Computed values

Calculations on a free-standing 2D crystal of Hf4S3Te3Se2 with PBE yield an E_mix (reference: Hf4S3Se5 and Hf4S3Te5 sheets of the same type) of 2.067 meV atom⁻¹.
Calculations on a free-standing 2D crystal of Hf4S3Te4Se with LDA (remark: doubtful: it includes the strain energy of another functional's geometry) yield an E_mix (reference: Hf4S3Se5 and Hf4S3Te5 sheets of the same type) of -1.259 meV atom⁻¹.